{"compound": "alpha-phase Al2O3 with a clean exposed (0001) plane", "system": "ordered monolayer of the thiol C11H22S (R-SH → RS* + H*, R = undec-10-enyl, H* on a surface anion), molecules packed at 5.11 per nm², 1 to a cell", "method": "rev-vdW-DF2", "no. of gauche bonds in tails [per cell]": 0, "average number of bonds to the surface [per molecule]": 1, "bond distance between the adsorbate S and the surface Al [angstrom]": 2.22}
{"compound": "bare Cu(100)", "system": "ordered monolayer of the amine C8H19N (R-NH2 → RNH2*, R = octyl), 4.51 molecules per nm², 2 per cell", "method": "rev-vdW-DF2", "remark": "not every molecule is bonded to the surface", "no. of gauche bonds in tails [per cell]": 0, "average number of bonds to the surface [per molecule]": 0.5, "bond distance between the adsorbate N and the surface Cu [angstrom]": 2.09}
{"compound": "adsorbate-free Co(0001) surface", "system": "ordered monolayer of the phosphonic acid C8H19O3P (R-PO(OH)2 → RPO3* + H2, R = octyl), molecules packed at 4.76 per nm², 1 to a cell", "method": "rev-vdW-DF2", "no. of gauche bonds in tails [per cell]": 0, "average number of bonds to the surface [per molecule]": 6, "average O(molecule)–Co(surface) bond distance [angstrom]": 2.10}
{"compound": "bare Ru(0001)", "system": "ordered monolayer of the phosphonic acid C11H26NO3P (R-PO(OH)2 → RPO3H* + ½ H2, R = 11-aminoundecyl), 3.17 molecules per nm², 1 per cell", "method": "rev-vdW-DF2", "no. of gauche bonds in tails [per cell]": 0, "average number of bonds to the surface [per molecule]": 2, "average O(molecule)–Ru(surface) bond distance [angstrom]": 2.15}
{"compound": "clean (111) facet of Cu2O", "system": "ordered monolayer of the carboxylic acid C19H38O2 (R-COOH → RCOO* + H*, R = octadecyl, H* on a surface anion), molecules packed at 4.84 per nm², 3 to a cell", "method": "rev-vdW-DF2", "remark": "a non-stoichiometric surface may be more stable; not every molecule is bonded to the surface; protons moved, so the layer isn't quite the equation's product; includes a rearrangement of the surface", "no. of gauche bonds in tails [per cell]": 0, "average number of bonds to the surface [per molecule]": 0.67, "average O(molecule)–Cu(surface) bond distance [angstrom]": 1.85}
{"compound": "unmodified ZrO2(-111) in the monoclinic phase", "system": "ordered monolayer of the thiol C8H18S (R-SH → RS* + H*, R = octyl, H* on a surface anion), molecules packed at 4.51 per nm², 2 to a cell", "method": "rev-vdW-DF2", "remark": "protons moved, so the layer isn't quite the equation's product", "no. of gauche bonds in tails [per cell]": 0, "average number of bonds to the surface [per molecule]": 1, "average S(molecule)–Zr(surface) bond distance [angstrom]": 2.77}
{"compound": "unmodified HfO2(001) in the monoclinic phase", "system": "ordered monolayer of the alcohol C4H10O (R-OH → RO* + H*, R = butyl, H* on a surface anion), molecules packed at 3.79 per nm², 1 to a cell", "method": "rev-vdW-DF2", "no. of gauche bonds in tails [per cell]": 0, "average number of bonds to the surface [per molecule]": 2, "average O(molecule)–Hf(surface) bond distance [angstrom]": 2.15}